Computed values

Crystal  Case  Theory  Remark  Result
clean copper (111) surface  reaction Ru(PhEt)(Et-chd) → Ru(PhEt)* + Et-chd* (Ru(PhEt)(Et-chd) = (1-ethyl-1,4-cyclohexadiene)(ethylbenzene)ruthenium) at a full inhibitor layer of acetylacetone (enol) (bound by Hacac → C5H7O2* + ½ H2; 2.7 per nm²), less one molecule per cell,, 1.48 nm² surface unit cell  rev-vdW-DF2//r2SCAN+rVV10  not checked against measurements; a spectator ligand has slipped on or left its metal; the inhibitors move aside, over an unknown barrier  reaction energy before product desorption, relative to the separated reactants 0.44 eV
amorphous TiO$_2$ surface with 4.1 OH per nm², after Ru(cymene)(chd) adsorption via H transfer from O-H* to chd, giving O-Ru(cymene)(chd·H)*  reaction Ru(cymene)(chd·H)* + H2 → RuH(cymene)(chd·H)* + H* (with that H on an atom that held the fragment, and then RuC16H24 leaves to the gas), 1.46 nm² supercell, gas pressure 10 Pa  transition-state theory on r2SCAN+rVV10  not checked against measurements; a lower path may exist; an upper limit; one patch of a glass that a learned potential made  log10 of net reaction events per site per second at 150 °C, disregarding competing reactions -10.8; log10 of net reaction events per site per second at 250 °C, disregarding competing reactions -8.1; log10 of net reaction events per site per second at 350 °C, disregarding competing reactions -6.3; log10 of net reaction events per site per second at 450 °C, disregarding competing reactions -4.9
amorphous SiO2 with 4.1 OH per nm²  reaction O-[C10H23Si]* + MoO2Cl2 → O-MoOCl2(O[C10H23Si])* at a full inhibitor layer of (dimethylamino)dimethyl(octyl)silane (bound by SiMe2(nOct)(NMe2) + H* → SiC10H23* + C2H7N; 2.8 per nm²), 1.45 nm² cell  rev-vdW-DF2//r2SCAN+rVV10  not checked against measurements; an unconfirmed saddle; one patch of a glass that a learned potential made; the slab has a lower form  apparent barrier (transition state vs. separated reactants) 1.54 eV; reaction barrier from the adsorbed state 2.12 eV
clean molybdenum (110) surface  reaction Mo(cht)(CO)3 → Mo(cht)(CO)2* + CO* (Mo(cht)(CO)3 = tricarbonyl(cycloheptatriene)molybdenum) at a full inhibitor layer of acetic acid (bound by AcOH → C2H3O* + O* + ½ H2; 3.9 per nm²), 1.54 nm² supercell, gas pressure 10 Pa  transition-state theory on rev-vdW-DF2//r2SCAN+rVV10  not checked against measurements; a spectator ligand has slipped on or left its metal; a structure isn't fully relaxed; from a constrained structure, not a true saddle; the product can fall back, so it assumes a further step that takes 1 s; the top may be a constrained point on the way into the layer; with estimated vibrations  log10 of net reaction events per site per second at 150 °C, disregarding competing reactions -11.5; log10 of net reaction events per site per second at 250 °C, disregarding competing reactions -12.4; log10 of net reaction events per site per second at 350 °C, disregarding competing reactions -13.1
TiN(111), with a full layer of O in the places of the next N, and H on one O in three, carrying the product of O-H* + MoCp2H2 → O-MoH(C5H5)2* + H2  reaction MoH(C5H5)2* + H2 → MoH2(C5H5)* + CpH, 0.93 nm² cell, gas at 10 Pa  transition-state theory on rev-vdW-DF2//r2SCAN+rVV10  not checked against measurements; from a constrained structure, not a true saddle; the precursor's own reaction is doubtful; the reference surface relaxed to a lower form; with estimated vibrations  log10 of the forward rate constant from the adsorbed state (s⁻¹) at 250 °C -0.4
amorphous HfO2 with 6.7 OH per nm²  reaction [C3H4F3S]* + Hf(NMe2)4 → NMe2* + [C3H4F3S]Hf(NMe2)3 (Hf(NMe2)4 = tetrakis(dimethylamido)hafnium) at a full inhibitor layer of CF3C2H4SH (bound by CF3C2H4SH + OH* → C3H4SF3* + H2O; 3.3 per nm²), 1.19 nm² cell, gas at 10 Pa  transition-state theory on ωB97M-V//r2SCAN+rVV10  not checked against measurements; from a constrained structure, not a true saddle; one patch of a glass that a learned potential made; with estimated vibrations  log10 of net reaction events per site per second at 150 °C, disregarding competing reactions -16.3; log10 of net reaction events per site per second at 250 °C, disregarding competing reactions -14.7; log10 of net reaction events per site per second at 350 °C, disregarding competing reactions -13.6
clean TiC(100)  tricarbonyl(2,3-dimethylbutadiene)ruthenium adsorbed, 1.21 nm² supercell, gas pressure 10 Pa  transition-state theory on rev-vdW-DF2//r2SCAN+rVV10  not checked against measurements  log10 of the equilibrium site occupancy (fraction of sites) by the intact molecule at 250 °C, neglecting reactions -0.9
hydroxylated m-ZrO$_2$(-111) with 4.5 × 10¹⁴ bridging OH/cm²  bis(acetylacetonato)dioxomolybdenum adsorbed, 1.33 nm² surface unit cell  transition-state theory on ωB97M-V//r2SCAN+rVV10  not checked against measurements; includes a rearrangement of the surface  E$_a$(molecular desorption, 250 °C) in the Arrhenius rate law 1.96 eV; log10(k$_{des}$/s⁻¹) for molecular desorption at 150 °C -2.3; log10(k$_{des}$/s⁻¹) for molecular desorption at 250 °C 2.2; log10(k$_{des}$/s⁻¹) for molecular desorption at 350 °C 5.2; log10(k$_{des}$/s⁻¹) for molecular desorption at 450 °C 7.4
clean tungsten (110) surface  reaction Hf(NO3)4 → HfN4O12* (with its ring open) at a full inhibitor layer of aniline (bound by aniline → C6H6N* + ½ H2; 2.7 per nm²), less one molecule per cell,, 1.48 nm² supercell, gas pressure 10 Pa  transition-state theory on optB88-vdW//r2SCAN+rVV10  not checked against measurements; an upper limit; with estimated vibrations  log10 of the reaction probability per impingement at T = 250 °C 0.0
β-Si3N4(0001) with 6.0 OH and 6.0 NH per nm², carrying the product of O-H* + Mo(PhEt)2 → O-Mo(PhEt)(PhEt·H)*  H2 adsorbed, 1.50 nm² supercell, gas pressure 10 Pa  transition-state theory on optB88-vdW//r2SCAN+rVV10  not checked against measurements; the reference surface relaxed to a lower form; the slab has a lower form  log10 of the equilibrium site occupancy (fraction of sites) by the intact molecule at 250 °C, neglecting reactions -7.5
disordered RuO$_2$/Ru(0001) with 3.8 OH nm⁻², a stand-in for ruthenium's native oxide  reaction [C4H10O3P]H* + Ru(EtCp)2 → [C4H10O3P]Ru(EtCp)* + EtCpH (Ru(EtCp)2 = bis(ethylcyclopentadienyl)ruthenium) at a full inhibitor layer of butylphosphonic acid (bound by BuPO3H2 + OH* → PC4H10O3* + H2O; 3.8 per nm²), 1.57 nm² supercell, gas pressure 10 Pa  transition-state theory on optB88-vdW//r2SCAN+rVV10  not checked against measurements; a spectator ligand has slipped on or left its metal; from a constrained structure, not a true saddle; its electronic state is in doubt; one patch of a glass that a learned potential made; with estimated vibrations  Arrhenius activation energy at 250 °C, relative to the adsorbed state 2.69 eV; log10 of the forward rate constant from the adsorbed state (s⁻¹) at 250 °C -12.3; common logarithm of the rate coefficient for the reverse process (per second) at 250 °C 9.8; log10 of the reaction probability per impingement at T = 250 °C -20.8
clean ruthenium (0001) surface  reaction Ir(acac)3 → C15H20IrO6* + H* (by C-H scission; Ir(acac)3 = tris(acetylacetonato)iridium) at a full inhibitor layer of (dimethylamino)trimethylsilane (bound by SiMe3(NMe2) → SiC5H14N* + ½ H2; 1.9 per nm²), less one molecule per cell,, 1.57 nm² surface unit cell  optB88-vdW//r2SCAN+rVV10  not checked against measurements  apparent barrier (transition state vs. separated reactants) -0.95 eV; reaction barrier from the adsorbed state 0.08 eV; shift of the transition-state energy by the inhibitor, inhibited less uninhibited surface, each at its best site 1.35 eV; reaction energy before product desorption, relative to the separated reactants -1.41 eV
amorphous WO$_3$ surface bearing 4.1 OH groups per square nanometer, a model of the native oxide on W metal  reaction O-H* + Mo(MeCp)(CO)2(NO) → O-Mo(CO)2(NO)* + MeCpH (Mo(MeCp)(CO)2(NO) = dicarbonyl(methylcyclopentadienyl)(nitrosyl)molybdenum), 1.46 nm² surface unit cell  rev-vdW-DF2//r2SCAN+rVV10  r2SCAN+rVV10 missed its lab check on barriers; a lower path may exist; one patch of a glass that a learned potential made  reaction barrier from the adsorbed state 0.86 eV; apparent barrier (transition state vs. separated reactants) 0.11 eV
clean cobalt (0001) surface  reaction Hf(NMe2)4 → C8H23HfN4* + H* (by C-H scission; Hf(NMe2)4 = tetrakis(dimethylamido)hafnium) at a full inhibitor layer of butylphosphonic acid (bound by BuPO3H2 → PC4H10O3* + ½ H2; 5.4 per nm²), 1.47 nm² supercell, gas pressure 10 Pa  transition-state theory on rev-vdW-DF2//r2SCAN+rVV10  not checked against measurements; a surface atom is drawn up, over an unknown barrier; from a constrained structure, not a true saddle; the final products' energy is unknown; with estimated vibrations  log10 of net reaction events per site per second at 150 °C, disregarding competing reactions -83.0; log10 of net reaction events per site per second at 250 °C, disregarding competing reactions -68.2; log10 of net reaction events per site per second at 350 °C, disregarding competing reactions -58.1
F-terminated amorphous Al$_2$O$_3$ (7.2 F nm⁻²)  reaction F* + HfCl4 → Cl* + HfFCl3 at a full inhibitor layer of (dimethylamino)trimethylsilane (bound by SiMe3(NMe2) → SiMe3(NMe2)*; 0.9 per nm²), 1.11 nm² supercell, gas pressure 10 Pa  transition-state theory on ωB97M-V//r2SCAN+rVV10  not checked against measurements; from a constrained structure, not a true saddle; one patch of a glass that a learned potential made; the slab has a lower form; with estimated vibrations  Arrhenius activation energy at 250 °C, relative to the adsorbed state 0.66 eV; log10 of the forward rate constant from the adsorbed state (s⁻¹) at 250 °C 6.8; common logarithm of the rate coefficient for the reverse process (per second) at 250 °C 6.5; log10 of the reaction probability per impingement at T = 250 °C 0.0